* elementary step CFO* + * → CF* + O* on Rh(211): harmonic transition-state theory on r2SCAN+rVV10//rev-vdW-DF2 (remark: the same calculation in rev-vdW-DF2 missed its lab check on barriers; the slab's lower magnetic state isn't used) log10 k_fwd (s⁻¹) at 200 °C 0.2, log10 k_fwd (s⁻¹) at 300 °C 2.3, log10 k_fwd (s⁻¹) at 400 °C 3.8, log10 of the backward rate constant in site⁻¹ s⁻¹ at 300 °C and unit coverages 1.6
* Cl-for-Si substitution at the (101) twin boundary of MnP-structure NiSi, 0.99 solute atoms/nm²: RPBE (remark: not checked against measurements; a lower structure may exist) segregation energy from the same sort of site in bulk NiSi (negative if bound) at the most stable site -0.56 eV
* gaseous Ge(O)Me⁺, singlet, cation of: methyloxogermanium: ωB97X-D3(BJ) zero-point vibrational energy 1.073 eV, smallest harmonic wavenumber 162 cm⁻¹, highest harmonic frequency 3178 cm⁻¹
* fluorinated monoclinic HfO2(-111), with 18.3 F per nm², one impact of a neutral 50 eV Ar atom, incident along the normal, aimed at a point 0.1 Å from the middle of the widest gap between the top atoms, on a line that passes 1.73 Å from F 1.0 Å above the top and 1.85 Å from F 0.3 Å above the top, slab at 0 K, depths below the host's highest atom, negative above it: r2SCAN molecular dynamics (remark: one trajectory, not a mean) PE gain (t = 25.2 fs) 27.25 eV, PE gain (t = 31.8 fs) 9.70 eV, PE gain (t = 38.7 fs) 13.56 eV, PE gain (t = 46.1 fs) 12.57 eV, PE gain (t = 61.5 fs) 18.98 eV, PE gain (t = 69.3 fs) 19.39 eV